First-principles data

Li + Ar system (two neutral atoms in free space), lowest state found, classical two-body scattering using the repulsive portion of V(R), COM collision energy; scalar-relativistic Hartree-Fock (remark: not checked against measurements); diffusion cross-section Q⁽¹⁾ at E = 100 eV 1.71 Å²; diffusion cross-section Q⁽¹⁾ at E = 300 eV 0.742 Å²; diffusion cross-section Q⁽¹⁾ at E = 1000 eV 0.275 Å²; diffusion cross-section Q⁽¹⁾ at E = 3000 eV 0.0873 Å²
He + Se system (two neutral atoms in free space), lowest state found, classical two-body scattering using the repulsive portion of V(R), COM collision energy; scalar-relativistic PBE0 (remark: not checked against measurements); diffusion cross-section Q⁽¹⁾ at E = 100 eV 1.37 Å²; diffusion cross-section Q⁽¹⁾ at E = 300 eV 0.677 Å²; diffusion cross-section Q⁽¹⁾ at E = 1000 eV 0.253 Å²; diffusion cross-section Q⁽¹⁾ at E = 3000 eV 0.0912 Å²